First-principles data

crystal & space group & functional & remark & result \\
\hline
GePtS2Se2 & P3m1 & r²SCAN & doubtful: it includes the strain energy of another functional's geometry & ΔH$_{f}$ -0.29 eV per atom \\
ordered In$_{0.75}$Ga$_{0.25}$P & P$\bar{4}$3m & PBEsol & - & mass density 4.659 g/cm3; mean distance to the closest neighbouring atom 2.443 Å; a 5.767 Å; ⟨d$_{NN}$⟩ (Ga site, 4-fold coordination) 2.387 Å \\